Ir(cyclo[CCH2CH2CHCHCH2CH2CH])(MeCp) adsorbed on Ir(111) precovered with 5.0 O per nm², slab cell with a surface area of 1.61 nm² / optB88-vdW//rev-vdW-DF2 (remark: the same calculation in rev-vdW-DF2 missed its lab check on clean surfaces) / formation energy (against Ir(s), CH4(g) and H2(g)) 12.01 eV / change in adsorption energy from the clean surface (positive if weaker) 0.60 eV